{"formula": "orthorhombic Ag₂SbBS₄", "sg": "Pmn2₁, no. 31", "xc": "r²SCAN", "C44 [GPa]": 6.0, "C55 [GPa]": 21.8, "C66 [GPa]": 14.4}
{"formula": "monoclinic manganese metagermanate", "xc": "r²SCAN+U", "C46 [GPa]": 9.8}
{"formula": "rhombohedral Ni₂MnSnO₆", "sg": "R3, no. 146", "xc": "r²SCAN+U", "C11 [GPa]": 346, "C12 [GPa]": 148, "C13 [GPa]": 143, "C33 [GPa]": 306, "C44 [GPa]": 115, "C14 [GPa]": -5.1}
{"formula": "monoclinic Pr₂SiO₄Te", "xc": "r²SCAN", "C44 [GPa]": 44.2, "C55 [GPa]": 29.9, "C66 [GPa]": 33.8, "C15 [GPa]": 13.5, "C25 [GPa]": 3.7, "C35 [GPa]": 13.1}